Within r2SCAN meta-GGA, Zn2Ni6Fe [P-62m] is found to have an unscreened Drude plasma energy of 5.32 eV, a minimum unscreened plasma energy over polarizations of 4.62 eV, a ħω of the lowest plasmon of 12.79 eV, a plasmonic quality factor −ε1/ε2 at 633 nm of 0.33, an absorptance averaged over the solar spectrum in the opaque limit of 33 % and a visible light transmittance of a 10 nm film of 21 %.
Within r2SCAN meta-GGA, CuRh6Fe [P4/mmm] is found to have an unscreened Drude plasma energy of 6.19 eV, a minimum unscreened plasma energy over polarizations of 5.97 eV, a ħω of the lowest plasmon of 8.72 eV, a plasmonic quality factor −ε1/ε2 at 633 nm of 0.82, an absorptance averaged over the solar spectrum in the opaque limit of 22 % and a visible light transmittance of a 10 nm film of 13 %.